Calculated properties

Crystal & Symmetry & Case & Method & Result \\
\hline
ScTi2C3 & I4/mmm & - & r2SCAN meta-GGA & mass density 4.48 g/cm^3; decomposition energy (negative if stable) 144 meV per atom; cohesive energy E$_c$ 6.75 eV/atom; N(E$_F$) 0.32 per eV per atom \\
CoHf$_8$Si$_3$ & P422, no. 89 & - & r2SCAN meta-GGA & mass density 11.79 g/cm^3; decomposition energy (negative if stable) 61 meV per atom; cohesive energy E$_c$ 6.40 eV/atom; N(E$_F$) 0.63 per eV per atom \\
Ta$_4$CN & P$\bar{3}$m1, no. 164 & - & r2SCAN meta-GGA & mass density 15.28 g/cm^3; decomposition energy (negative if stable) 58 meV per atom; cohesive energy E$_c$ 8.19 eV/atom; N(E$_F$) 0.38 per eV per atom \\
Bi$_2$Ca$_4$O$_9$ & R32, no. 155 & - & r2SCAN meta-GGA & mass density 5.35 g/cm^3; decomposition energy (negative if stable) 40 meV per atom; cohesive energy E$_c$ 4.78 eV/atom \\
PbHg3CdZn4Sn3O16 & P1 & no spin & r2SCAN meta-GGA & mass density 8.04 g/cm^3; cohesive energy E$_c$ 3.66 eV/atom \\
Zn2Mn3Cr4SbS8 & P31m & - & r2SCAN meta-GGA & mass density 4.71 g/cm^3; decomposition energy (negative if stable) 186 meV per atom; cohesive energy E$_c$ 3.65 eV/atom; N(E$_F$) 0.29 per eV per atom \\
SnCd$_7$Te$_8$ & F$\bar{4}$3m, no. 216 & - & r²SCAN+rVV10 & mass density 5.56 g/cm^3; decomposition energy (negative if stable) 71 meV per atom; cohesive energy E$_c$ 2.45 eV/atom \\
Cd$_2$Sr$_2$SbAsF$_2$ & P4mm, no. 99 & - & r²SCAN+rVV10 & mass density 5.99 g/cm^3; decomposition energy (negative if stable) 23 meV per atom; cohesive energy E$_c$ 3.80 eV/atom \\
HfTa3Ni3Al5 & Cm & - & r2SCAN meta-GGA & mass density 9.81 g/cm^3; decomposition energy (negative if stable) 33 meV per atom; cohesive energy E$_c$ 5.70 eV/atom; N(E$_F$) 0.60 per eV per atom \\
BiScHf2O8 & P2 & - & r2SCAN meta-GGA & mass density 8.22 g/cm^3; decomposition energy (negative if stable) 35 meV per atom; cohesive energy E$_c$ 6.43 eV/atom \\
Mn$_2$MgCa$_2$As$_2$O$_2$ & I4/mmm, no. 139 & - & r2SCAN meta-GGA & mass density 4.50 g/cm^3; decomposition energy (negative if stable) 48 meV per atom; cohesive energy E$_c$ 4.48 eV/atom \\
Ho2PtAl3 & R-3m & - & r2SCAN meta-GGA & mass density 8.85 g/cm^3; N(E$_F$) 0.516 per eV per atom \\
AlBeCuSi$_2$S$_7$ & P3$_1$, no. 144 & - & r2SCAN meta-GGA & mass density 2.47 g/cm^3; decomposition energy (negative if stable) 94 meV per atom; cohesive energy E$_c$ 4.25 eV/atom \\
Cd$_2$Bi$_2$O$_7$ & Fd$\bar{3}$m, no. 227 & - & r2SCAN meta-GGA & mass density 8.22 g/cm^3; decomposition energy (negative if stable) 44 meV per atom; cohesive energy E$_c$ 3.45 eV/atom; N(E$_F$) 0.08 per eV per atom \\
LaCo11Al2 & I-42m & - & r2SCAN meta-GGA & mass density 7.67 g/cm^3; decomposition energy (negative if stable) 51 meV per atom; cohesive energy E$_c$ 4.62 eV/atom; N(E$_F$) 0.78 per eV per atom \\
SnNb$_4$Hf$_2$C$_2$P$_3$ & P$\bar{6}$m2, no. 187 & - & r2SCAN meta-GGA & mass density 8.53 g/cm^3; decomposition energy (negative if stable) 15 meV per atom; cohesive energy E$_c$ 6.55 eV/atom; N(E$_F$) 0.27 per eV per atom \\